Computed values

Compound & Symmetry & Theory & ρλ along the worst axis [×10⁻¹⁶ Ω m²] \\
\hline
LaAg$_{6}$Ga$_{2}$ & P4/mmm, tetragonal & r2SCAN & 16.0 \\
HfTa$_{2}$N & P4/nmm, tetragonal & r2SCAN & 15.4 \\
Ti$_{5}$VC$_{6}$ & C2/m, monoclinic & r2SCAN & 16.3 \\
Sc$_{2}$Zn & Cmcm, orthorhombic & r2SCAN & 20.3 \\
Y$_{3}$Zn$_{9}$Si$_{2}$ & Immm, orthorhombic & r2SCAN & 25.6 \\
Sr2Zn2Sn3 & Cmcm & r2SCAN & 61.9 \\
GdCuGa$_{3}$ & I4mm, tetragonal & r2SCAN & 29.7 \\
Ba$_{2}$Au$_{4}$Ge$_{3}$As & P$\bar{4}$m2, tetragonal & r2SCAN & 53.5 \\
Ni9GaSn2 & P4/mmm & r2SCAN & 56.0 \\
Ti$_{2}$RhPd$_{2}$ & Cmcm, orthorhombic & r2SCAN & 32.2 \\
ScHf3Ni4 & Pm & r2SCAN & 19.4 \\
YPt$_{6}$Al & P4/mmm, tetragonal & r2SCAN & 14.0 \\